{"compound": "F_i at the (211) twin in C11b MoSi2", "system": "one solute atom per 0.85 nm²", "method": "PBEsol", "remark": "not checked against measurements", "segregation energy from an interstitial site in bulk MoSi2 (negative if bound) (most stable site) [eV]": -3.12}
{"compound": "tetragonal-phase MoSi2(110) / TiN(111) (N-terminated) coincidence interface containing interstitial H", "system": "one solute atom per 0.71 nm², matched at 4:9 surface cells, rotated by 0.1°, TiN strained by 0.9% and 0.6%", "method": "RPBE", "remark": "not checked against measurements; an idealized interface, with no sites tried inside the TiN", "segregation energy from an interstitial site in bulk MoSi2 (negative if bound) (most stable site) [eV]": -1.34}